First-principles data

Calculations on monoclinic AuRhCa4 (space group #15) with r2SCAN yield a resistivity–mean free path product along the worst axis of 32.9 ×10⁻¹⁶ Ω m².

Calculations on hexagonal ScY3 (space group #187) with r2SCAN yield a resistivity–mean free path product along the worst axis of 25.9 ×10⁻¹⁶ Ω m² and a current spin polarization of 30 %.

Calculations on rhombohedral La4PTe3 (space group #166) with r2SCAN+rVV10 yield a resistivity–mean free path product along the worst axis of 38.4 ×10⁻¹⁶ Ω m².

With r2SCAN, we obtain for rhombohedral Ti3ZrMgS8 (space group #166) a resistivity–mean free path product along the worst axis of 132 ×10⁻¹⁶ Ω m².

With r2SCAN, we obtain for orthorhombic GaMg2Ca5 (space group #55) a resistivity–mean free path product along the worst axis of 28.3 ×10⁻¹⁶ Ω m².

With r2SCAN, we obtain for orthorhombic MoV2Nb (space group #51) a resistivity–mean free path product along the worst axis of 13.3 ×10⁻¹⁶ Ω m².

With r2SCAN, we obtain for orthorhombic Al6Ir5Mn (space group #65) a resistivity–mean free path product along the worst axis of 45.0 ×10⁻¹⁶ Ω m².

Calculations on tetragonal Pt2Sc2La (space group #139) with r2SCAN yield a resistivity–mean free path product along the worst axis of 15.4 ×10⁻¹⁶ Ω m² and a current spin polarization of 16 %.

With r2SCAN, we obtain for TaRh4Pt7 (space group P-1) a resistivity–mean free path product along the worst axis of 10.8 ×10⁻¹⁶ Ω m².

Calculations on tetragonal Sn4In4Mg (space group #139) with r2SCAN yield a resistivity–mean free path product along the worst axis of 11.2 ×10⁻¹⁶ Ω m².

Calculations on Ba2Bi (space group Pnma) with r2SCAN+rVV10 yield a resistivity–mean free path product along the worst axis of 687 ×10⁻¹⁶ Ω m² and a current spin polarization of -21 %.

Calculations on monoclinic Ga3Cu8La3 (space group #12) with r2SCAN yield a resistivity–mean free path product along the worst axis of 24.4 ×10⁻¹⁶ Ω m².

Calculations on monoclinic Cu3RhY3 (space group #12) with r2SCAN yield a resistivity–mean free path product along the worst axis of 28.4 ×10⁻¹⁶ Ω m².

Calculations on rhombohedral Pd4Sc3Ca (space group #166) with r2SCAN yield a resistivity–mean free path product along the worst axis of 12.5 ×10⁻¹⁶ Ω m².

Calculations on Ca2PdGe2 (space group C2/m) with r2SCAN yield a resistivity–mean free path product along the worst axis of 61.0 ×10⁻¹⁶ Ω m².

With r2SCAN, we obtain for hexagonal Mn2Gd3C6 (space group #176) a resistivity–mean free path product along the worst axis of 51.0 ×10⁻¹⁶ Ω m² and a current spin polarization of 18 %.